Calculated properties

Within PBEsol, TaPbSbO₆ (F4̄3m, No. 216) is found to have a mean electron mass of 0.36 m_e.

ordered Sn₀.₃₇₅Ge₀.₆₂₅Se₀.₈₇₅Te₀.₁₂₅ (Pm, No. 6) was studied in MS2, where its mean electron mass equals 0.22 m_e.

Within PBEsol, ordered AlAs₀.₅Sb₀.₅ (P3m1, No. 156) (remark: doubtful: the gap is so narrow that the bands may be inverted) is found to have a mean electron mass of 0.10 m_e.

VLi₃Te₃S (R3m, No. 160) was studied in PBEsol, where its mean electron mass equals 1.68 m_e.